Formula; Space group; Case; Functional; Remark; Result
tetragonal P42/nmc Hf0.5Zr0.5O2 with Mg and W substituting 3.12% and 3.12% of the cations, respectively; -; zero stress, one Hf15Zr15MgWO64 special quasirandom structure (SQS); r²SCAN+rVV10; the cell is held, and may deform if free; effective polar phonon frequency ω_eff 143 cm-1
α-cristobalite SiO2(101) slab with single (Q3) silanols at a coverage of 4.9 nm⁻²; -; "C atom (in C12H30HfN3; bonded to 2 H, N and C; one of 6 alike) of the adsorbed product of the step O-H* + Hf(NEt2)4 → O-Hf(NEt2)3* + HNEt2, adsorbate coverage of 0.61 per nm²"; PBEsol ΔSCF on r²SCAN+rVV10 geometries; "its lab check passed, but had no case like this; the product may have lower forms"; C 1s BE (vs. E_vac of the adsorbate-free surface, one-point calibration to experiment) 290.51 eV
non-crystalline In–Ga–Zn oxide with [In]:[Ga]:[Zn] = 2:2:1; -; Ga atom (bonded to 4 O at 1.81 to 1.88 Å), melt-quench model no. 5, without defects; r²SCAN; "such values missed their lab check; a learned potential made the glass"; "C_Q (e²qQ/h) of ⁷¹Ga -16.4 MHz; EFG asymmetry parameter η 0.71"
model 2 of the a-SiO2/a-InGaZnO4 interface with a nearby oxygen vacancy; -; 5.4 Å into the amorphous SiO2 from interface 1, total charge 0, reaction: Si-Si + H2 → Si-H + H-Si; HSE06; "one path at one site in one model; may include a change elsewhere in the stack; not checked against measurements"; "energy of the initial state with respect to the neutral site plus free H2 0.39 eV; ETS relative to neutral site + H2(g) 2.57 eV; energy change from the isolated neutral site and gaseous H2 to the final state -0.07 eV"
Al(CH3) on Ir(211); -; 1.09 nm² of surface per periodic cell; optB88-vdW//rev-vdW-DF2; not checked against measurements; "average formation energy per adsorbate with respect to solid Al, CH4 gas and H2 gas, 0.9 adsorbates/nm² -2.35 eV; average formation energy per adsorbate with respect to solid Al, CH4 gas and H2 gas, 2.7 adsorbates/nm² -2.37 eV; average formation energy per adsorbate with respect to solid Al, CH4 gas and H2 gas, 3.7 adsorbates/nm² -2.28 eV; average formation energy per adsorbate with respect to solid Al, CH4 gas and H2 gas, 5.5 adsorbates/nm² -2.04 eV; average formation energy per adsorbate with respect to solid Al, CH4 gas and H2 gas, 6.4 adsorbates/nm² -1.97 eV; average formation energy per adsorbate with respect to solid Al, CH4 gas and H2 gas, 8.2 adsorbates/nm² -1.85 eV"
gas-phase dissociative electron attachment e⁻ + V(O)Me2 → VMe2 + O⁻; -; -; PBE0-D3(BJ)//ωB97X-D3(BJ); not checked against measurements; thermodynamic energy threshold E_thr at 0 K 4.86 eV
non-crystalline In–Ga–Zn oxide with [In]:[Ga]:[Zn] = 1:1:2; -; O atom (neighbours Ga at 1.84 Å (which has 5 O), Zn at 1.91 Å (4 O), Zn at 1.97 Å (4 O)), quenched, defect-free, sample ID 3, 1 eV broadening applied, energy calibrant: measured ZnO peak; LAK with a full core hole on r²SCAN geometries; "not checked against measurements; a learned potential made the glass"; "maximum cross-section σ_max of the 1st of 3 O K-edge absorption peaks 1.14 Mb; peak absorption cross section at the oxygen K edge (2nd peak out of 3) 0.73 Mb; peak absorption cross section σ_peak at the oxygen K edge (3rd peak out of 3) 0.41 Mb"
gaseous Si(SiMe3)Cl2; -; name: dichloro(trimethylsilyl)silicon; binary-encounter-Bethe (BEB) theory on Hartree-Fock orbitals with an ωB97M-V threshold; not checked against measurements; "electron-impact ionization rate constant (Maxwellian EEDF, Te = 2 eV) 6.6e-16 m³/s; electron-impact ionization rate constant (Maxwellian EEDF, Te = 3 eV) 4.6e-15 m³/s; electron-impact ionization rate constant (Maxwellian EEDF, Te = 5 eV) 2.9e-14 m³/s; electron-impact ionization rate constant (Maxwellian EEDF, Te = 10 eV) 1.5e-13 m³/s"
amorphous InGaZnO4; -; "Ga atom (bonded to 5 O; to 4 O without the defect; 2.42 Å from the defect) at interstitial H (charge -1; as a hydroxyl; nearest metals Ga at 2.2 Å, Zn at 2.4 Å, Ga at 2.4 Å, In at 2.9 Å and Ga at 3.0 Å)"; LAK on r²SCAN geometries; "such values missed their lab check; a learned potential made the glass; metals trap two of the electrons, and in HSE06 such forms are almost never as stable as charge +1; includes a lasting rearrangement of the glass"; C_Q (e²qQ/h) of ⁷¹Ga -8.5 MHz
phosphosilicate glass with one P to eight Si (modelled as Si32P4O74); -; reaction P=O + HF → P(F)-OH of one molecule with one P=O bond, at one 1.45 Å bond picked as typical, with the attacked P bonded to O at 1.45, O at 1.55, O at 1.55 and O at 1.59 Å, and the double bond's O to 1 P; transition-state theory on r²SCAN+rVV10; "not checked against measurements; the glass is a bond-switching model; no tunnelling or back reaction"; common logarithm of the preexponential factor A in s⁻¹ (T = 900 °C, zero-point contribution included) 12.0
hexagonal silicon carbide; P63mc; polytype 4H, shear plane (11-22), shear direction [-1-123], other σij = 0; r²SCAN; -; "d(Si–C) of the most stretched bond at shear strain γ = 17.5% 1.938 Å; d(Si–C) of the most stretched bond at shear strain γ = 21% 1.954 Å; d(Si–C) of the most stretched bond at shear strain γ = 24.5% 1.971 Å; d(Si–C) of the most stretched bond at shear strain γ = 28% 1.989 Å; d(Si–C) of the most stretched bond at shear strain γ = 31.5% 2.006 Å; d(Si–C) of the most stretched bond at shear strain γ = 33.2% 2.009 Å"
gaseous SiH(OMe)3; -; name: trimethoxysilane; binary-encounter-Bethe (BEB) theory on Hartree-Fock orbitals with an ωB97M-V threshold; not checked against measurements; "total electron-impact ionization cross section Q_ion(12 eV) 0.251 Å²; total electron-impact ionization cross section Q_ion(15 eV) 1.27 Å²; total electron-impact ionization cross section Q_ion(20 eV) 4.07 Å²; total electron-impact ionization cross section Q_ion(30 eV) 9.16 Å²; total electron-impact ionization cross section Q_ion(50 eV) 13.9 Å²; total electron-impact ionization cross section Q_ion(70 eV) 15.3 Å²"
gas-phase dissociative electron attachment e⁻ + AlCpCl2 → AlCpCl + Cl⁻; -; -; CCSD(T)//ωB97X-D3(BJ); not checked against measurements; thermodynamic energy threshold E_thr at 0 K 1.32 eV
hydroxylated α-Al2O3(0001) surface with 15.3 bridging OH groups per nm²; -; "N atom (in C9H24HfN3; bonded to 2 C and Hf; one of 3 alike) of the adsorbed product of the step O-H* + Hf(NEtMe)4 → O-Hf(NEtMe)3* + HNEtMe, adsorbate coverage of 0.73 per nm²"; r²SCAN+rVV10; the product may have lower forms; "distance from N to its nearest bonded C neighbour 1.44 Å; length of the longest nitrogen–carbon bond 1.45 Å; N–Hf bond length 2.06 Å; height h above the top non-H atom of the adsorbate-free slab 2.9 Å"
tetragonal (P42/nmc) ZrO2 with Tb on 6.25% of the cation sites and compensating vacancies on 1.56% of the O sites; -; stress-free, one quasi-random Zr30Tb2O63 cell; r²SCAN+rVV10; not checked against measurements; "bulk modulus (Voigt–Reuss–Hill average) 194 GPa; modulus of rigidity (Hill average) 77 GPa"
dissociative electron capture by gaseous CHF2OCH3 to give CHF2OCH2 + H⁻; -; parent molecule: difluoromethyl methyl ether; CCSD(T)//ωB97X-D3(BJ); not checked against measurements; thermodynamic energy threshold E_thr at 0 K 3.53 eV
Hf0.5Zr0.5O2 (polar orthorhombic Pca2₁) doped with Ca on 3.12% of the cation sublattice and charge-balanced by vacancies on 1.56% of O sites; -; (001) film biaxially strained by +3%, one Zr16Hf15CaO63 SQS, P reversal in 32 f.u., lowest path found, path unconstrained; LDA; "not checked against measurements; the path passes a structure below both polar states; its saddle is one of uniform reversal"; switching barrier Eb 11.1 meV per formula unit
cubic copper; Fm-3m; interstitial-substitutional N-P pair (P on the Cu site), 108-atom host supercell; RPBE on rescaled r²SCAN geometries; "not checked against measurements; only an order of magnitude, with no vibrational entropy"; "common logarithm of the equilibrium pair formation constant at 100 °C (pairs over the product of unbound solutes, each normalised per host atom, at infinite dilution) 7.7; common logarithm of the equilibrium pair formation constant at 400 °C (pairs over the product of unbound solutes, each normalised per host atom, at infinite dilution) 4.6"
β-Ga2O3; C2/m; Se on O's site, threefold (two octahedral Ga neighbors) O site, neutral, 1e20 defects/cm³; r²SCAN + T-matrix and Boltzmann transport; "this method missed its lab check; the longest shear waves are probably too slow"; avg. phonon-defect relaxation rate 1/τ_def (f = 1 THz) 0.20 ns⁻¹
H-covered Si(001)-2×1 with unrebonded SB steps; -; "reaction BH3(g) + H* → BH2* + H2(g) (exchange with a surface group; the two bonds swap partners) at a surface Si atom at a step's edge, 4.73 nm² cell"; r²SCAN+rVV10; -; "zero-point vibrational contribution to ΔE_ads in the pre-reaction state 0.14 eV; zero-point correction to ΔE_rxn, from the separated reactants to the separated products -0.09 eV"
Si0.5Ge0.5(100)-(2×1), with one H on each dimer atom; -; reaction Si-H* + SiMe3(NMe2) → Si-NMe2* + SiHMe3 (SiMe3(NMe2) = (dimethylamino)trimethylsilane), 1.22 nm² cell; ωB97M-V//r²SCAN+rVV10; "r2SCAN+rVV10 missed its lab check on barriers; one random arrangement of the alloy"; "energy barrier with respect to the adsorbed state 1.34 eV; ETS relative to the separated reactants 0.81 eV"
one added water molecule (whole or as two hydroxyls) in amorphous Ga-Zn oxide (Ga:Zn = 1:1); -; charge 0, as two hydroxyls, with O bonded to Zn at 2.10 Å, Zn at 2.16 Å, Ga at 2.16 Å, and O bonded to Ga at 1.88 Å, Zn at 2.17 Å, Zn at 2.44 Å; r²SCAN; a learned potential made the glass; "highest harmonic LVM wavenumber of the defect in a rigid host 3568 cm-1; average net Bader charge on that O -1.29 e"
HfO2(001) thin-film capacitor (polar Pca2_1 phase) with TaN(001) electrodes at zero bias (short circuit); -; 8 cation layers thick, rock-salt TaN strained to match the film, abrupt interfaces, single domain, polarization referenced to cubic fluorite, layers numbered from the interface the polarization points away from; r²SCAN+rVV10; "not checked against measurements; the electrode is strained by up to 6.4%; an electrode reconstructed"; "layer-resolved density of states at EF for cation layer 1 0.023 per eV per cation; layer-resolved density of states at EF for cation layer 2 0.00071 per eV per cation; layer-resolved density of states at EF for cation layer 3 7.5e-05 per eV per cation; layer-resolved density of states at EF for cation layer 4 1e-05 per eV per cation; layer-resolved density of states at EF for cation layer 5 4.4e-05 per eV per cation; layer-resolved density of states at EF for cation layer 6 0.00087 per eV per cation"
Cl adatom on free-standing monolayer InSe; -; -; HSE06; not checked against measurements; E_f(q = 0), Cl2 gas reference 0.05 eV
gas-phase dissociative ionization e⁻ + AlCl(NHMe) → AlCl⁺ + NHMe + 2 e⁻; -; -; ωB97M-V//ωB97X-D3(BJ); not checked against measurements; thermodynamic energy threshold E_thr at 0 K 11.26 eV
gaseous (CH3)2NCH2CH2CH; -; -; ωB97M-V//ωB97X-D3(BJ); "not checked against measurements; a ground state's spin is unsure"; AIE (cation rearranges) 4.44 eV
non-crystalline In–Ga–Zn oxide with [In]:[Ga]:[Zn] = 4:2:3; -; O atom (bonded to 2 In and 2 Zn at 1.95 to 2.24 Å), melt-quench model no. 2, without defects; HSE06 on r²SCAN geometries; "such values missed their lab check; a learned potential made the glass"; oxygen-17 quadrupolar coupling C_Q 1.36 MHz
SiH3CH3(a) → CH3(a) + SiH3(a) on the Si-terminated (111) surface of TiSi2 with the C54 structure; -; -; harmonic transition-state theory on RPBE//rev-vdW-DF2; the reactant is unbound in this method, so this means little; "lg(k_fwd/s⁻¹) at 200 °C 2.8; lg(k_fwd/s⁻¹) at 300 °C 4.4; lg(k_fwd/s⁻¹) at 400 °C 5.4"
monoclinic rhodium silicide; P21/c; structure optimized with r2SCAN, axes chosen so that c > b > a; LAK + Boltzmann transport with a constant relaxation time; the same calculation in r2SCAN missed its lab check on Hall coefficients for a constant mean free path; low-field ordinary Hall constant at 295 K, averaged over field directions (positive if hole-like) 22.5 ×10⁻¹⁰ m³/C
2H-MoSe2 (P63/mmc) substitutionally doped with arsenic to 6.7×10²⁰ cm⁻³ (2.08% of the selenium sites); -; ordered uncharged dopants in a bulk layered crystal, r2SCAN+rVV10-optimized lattice of the undoped material, spin-orbit effects ignored; TASK on r²SCAN+rVV10 geometries; the same calculation in HSE06 missed its lab check; calculated doping-induced band gap change between the host-like band edges -0.064 eV
bilayer of α-In2Se3-type In2S3 (fourfold side up) on α-In2Se3-type In2S3 (fourfold side down) sliding from AbBcA BaCcB to AbBcA CbAaC stacking; -; stacking written from the bottom layer up, anion sites capitalized; rev-vdW-DF2; "not checked against measurements; a layer's own planes slip at some shifts, so it may keep its form only by symmetry; sensitive to the choice of valence shells"; "binding energy per area between adjacent layers 16.74 meV/Å^2; maximum interfacial shear stress between the sliding layers 388 MPa"
freestanding Hf0.5Zr0.5O2 membrane with (001) faces and 6 cation layers, derived from the monoclinic P21/c polymorph; -; Hf and Zr on alternate atomic planes, top and bottom surfaces each with 1 O exchanged for 1 NH per 27 Å² cell; r²SCAN+rVV10; "not checked against measurements; sensitive to the arrangement of H"; "average bond length d_avg of O coordinated to 4 metal atoms at the surface with higher E_vac 2.23 Å; average Bader charge of O bonded to 4 cations at the surface with the higher vacuum level -1.37 e"